First-principles data

Ga8P7Sb (I-42m), -1.6% biaxial strain in the (001) plane by DFT (PBEsol) => effective mass of electrons 0.33 m₀